When W2OF8 in C2/m (+3.6% biaxial strain in the (001) plane) is calculated with rVV10 (remark: without LO-TO splitting), the highest zone-center phonon is 807 cm-1.

We ran r2SCAN meta-GGA on Y4AsSbBi2 in P2/m (remark: without LO-TO splitting) and found that its highest zone-center phonon is 189 cm-1.